Simulation summary

PBEsol on r²SCAN geometries run on Re (P6₃/mmc), Ag in solid solution (remark: the same calculation in r2SCAN missed its lab check on differences between solutes) finished: Q_vac (equilibrium, from the most stable site) = 5.10 eV
PBEsol on r²SCAN geometries run on W (Im-3m), dissolved Cu (remark: the same calculation in r2SCAN missed its lab check on differences between solutes) finished: Q_vac (equilibrium, from the most stable site) = 4.99 eV